DFT results

According to HSE06, Ag₅Te₂Cl in C2/m has a Te-site bond length averaged over the 5 nearest neighbours of 2.759 Å.